CrIr (Cmmm) was studied in r²SCAN, where its mean density of states in a window of roughly ±0.2 eV centred on EF equals 0.924 states/eV per atom and its mean magnitude of the group velocity on the Fermi surface equals 2.955 10⁵ m/s.
MnFe3Ni (R3m) was studied in HSE12s, where its mean density of states in a window of roughly ±0.2 eV centred on EF equals 0.430 states/eV per atom, its spin polarisation near the Fermi level equals -58.76 % and its largest local spin magnetic moment μ_spin equals 3.703 Bohr magnetons.
Within r²SCAN+D3(BJ)-ATM, the (10-10) MgAu₄CuAl₂ surface (R-3m) (thickness t = 6.4 Å) (remark: doubtful: the cells may differ in a second way, such as a distortion that only some of them made, so their differences needn't come from the stated change) is found to have a mean density of states in a window of roughly ±0.2 eV centred on EF of 0.302 states/eV per atom.
MgY2S3 (P-3m1) was studied in r²SCAN (remark: doubtful), where its mean density of states in a window of roughly ±0.2 eV centred on EF equals 0.243 states/eV per atom.
Within r²SCAN+rVV10, the (0001) surface of IrAl3 (P63/mmc) (15.5 Å film) is found to have a mean density of states in a window of roughly ±0.2 eV centred on EF of 0.420 states/eV per atom.
Within LDA, the (110) NbNi surface (P4/mmm) (thickness t = 9.6 Å) is found to have a mean density of states in a window of roughly ±0.2 eV centred on EF of 1.081 states/eV per atom.
A nanosheet of LaGeI (P-3m1) (number of layers: 1) was studied in HSE06+D3(BJ) (remark: doubtful), where its mean density of states in a window of roughly ±0.2 eV centred on EF equals 0.259 states/eV per atom.
Within r²SCAN, the (001) ScRu₄Sn₆ surface (I-42m) (thickness t = 14.6 Å) is found to have a mean density of states in a window of roughly ±0.2 eV centred on EF of 0.462 states/eV per atom.
Within r²SCAN, a slab cut parallel to the (10-10) plane of nickel germanide (thickness of about 10 Å, with substitution of the outermost Ni by Co) is found to have a mean density of states in a window of roughly ±0.2 eV centred on EF of 0.698 states/eV per atom.
Within HSE06, Pd₇Al₃ (C2/m) is found to have a mean density of states in a window of roughly ±0.2 eV centred on EF of 0.231 states/eV per atom.
Within PBEsol, the (110) Fe₂CoPt₂Ni surface (P4mm) (thickness t = 5.6 Å) is found to have a mean density of states in a window of roughly ±0.2 eV centred on EF of 1.183 states/eV per atom and a largest local spin magnetic moment μ_spin of 3.219 Bohr magnetons.
Within PBEsol, the (001) Sc₃Se surface (Cmcm) (thickness t = 12.7 Å) is found to have a mean density of states in a window of roughly ±0.2 eV centred on EF of 1.177 states/eV per atom.
Within HSE12s, the (001) Fe₂Ni₅ surface (C2/c) (thickness t = 12.7 Å) is found to have a mean density of states in a window of roughly ±0.2 eV centred on EF of 0.210 states/eV per atom, a spin polarisation near the Fermi level of -6.86 % and a largest local spin magnetic moment μ_spin of 3.555 Bohr magnetons.
Within PBEsol, the (001) Mn₃P surface (Cmcm) (thickness t = 8.6 Å) (remark: not the ground state; doubtful) is found to have a mean density of states in a window of roughly ±0.2 eV centred on EF of 0.921 states/eV per atom, a spin polarisation near the Fermi level of -12.18 % and a largest local spin magnetic moment μ_spin of 2.853 Bohr magnetons.
the (101) NiCu₂Al₃ surface (P4/mmm) (thickness t = 11.2 Å) was studied in HSE06, where its mean density of states in a window of roughly ±0.2 eV centred on EF equals 0.261 states/eV per atom.
Within PBEsol, a slab cut parallel to the (010) plane of Sc₇Rh₂Se₂ (with a thickness of about 14 Å, orientation given in the ordered crystal's own axes) is found to have a mean density of states in a window of roughly ±0.2 eV centred on EF of 0.974 states/eV per atom.
Within rMS-RPBEl, PuOs₂Si₂ (I4/mmm) is found to have a mean density of states in a window of roughly ±0.2 eV centred on EF of 1.617 states/eV per atom, a spin polarisation near the Fermi level of 64.77 % and a largest local spin magnetic moment μ_spin of 4.945 Bohr magnetons.
Within HSE06+D3(BJ), a sheet of TaS5 (P21/m) (2 layers) is found to have a mean density of states in a window of roughly ±0.2 eV centred on EF of 0.210 states/eV per atom.
Within r²SCAN+SOC, CaRh₂Si₂ (I4/mmm) is found to have a mean density of states in a window of roughly ±0.2 eV centred on EF of 0.296 states/eV per atom.
Within MVS, V₃Ru₂Fe₂ (R-3m) (remark: doubtful) is found to have a mean density of states in a window of roughly ±0.2 eV centred on EF of 0.959 states/eV per atom, a spin polarisation near the Fermi level of -4.67 % and a largest local spin magnetic moment μ_spin of 2.782 Bohr magnetons.
Within HSE06, the (110) surface of Ti2Ag5 (I4/mmm) (10.2 Å film) is found to have a mean density of states in a window of roughly ±0.2 eV centred on EF of 0.505 states/eV per atom.
Within optB88-vdW, a slab cut parallel to the (100) plane of TiPd (roughly 11 angstroms thick) is found to have a mean density of states in a window of roughly ±0.2 eV centred on EF of 1.411 states/eV per atom.
Sc₅Pd₄Zn (P4/mmm) was studied in r²SCAN+rVV10, where its mean density of states in a window of roughly ±0.2 eV centred on EF equals 0.643 states/eV per atom.
Within MS-B86bl, a slab cut parallel to the (110) plane of NiAl₅ (roughly 8 angstroms thick) is found to have a mean density of states in a window of roughly ±0.2 eV centred on EF of 0.440 states/eV per atom.